compound, space group, case, functional, remark, result
tetragonal NiAuIn₄, P4/mmm, -, HSE, doubtful: it includes the strain energy of another functional's geometry, formation energy -0.2 eV per atom
rhombohedral Zn₃Si₃WO₁₂, R3, "substitutional B on the Si site, 1 in 6", HSE, -, calculated widest gap near the Fermi level 3.206 eV; calculated gap between filled and empty levels 3.206 eV; net spin moment of the cell 1 μB; largest spin moment on one atom 0.579 μB
tetragonal Ta₃V₂C₅, I4/mmm, -, optPBE-vdW, -, density of states within about 0.2 eV of the Fermi level 0.512 states/eV per atom
Ti2TaFe, I4/mmm, -, r²SCAN, -, net magnetic moment 0.1 μB per atom